First-principles data

optB88-vdW//rev-vdW-DF2 run on conversion of surface-bound SiH4 to surface-bound SiH3 and one H adatom on Mo(110) with acac preadsorbed at an areal density of 1.7 nm⁻², 1.75 nm² cell, acac: acetylacetonate (remark: the same calculation in rev-vdW-DF2 missed its lab check on clean surfaces' barriers; the layer rearranges into a higher form than its reference, and a lower one may exist; an adsorbed state may be short-lived; it may split as it lands; the search may have missed a lower arrangement of the layer; no saddle, as the path falls straight to the products; the top lies below the separated reactants or products) finished: energy of the proposed path's top above the adsorbed reactant = -0.12 eV
rev-vdW-DF2 run on the reaction O2* → 2 O* on Ru(0001) precovered with 5.9 CO per nm², 1.02 nm² cell (remark: this method missed its lab check on clean surfaces' barriers; an adsorbed state may be short-lived; no saddle, as the path falls straight to the products) finished: energy of the proposed path's top above the adsorbed reactant = 0.07 eV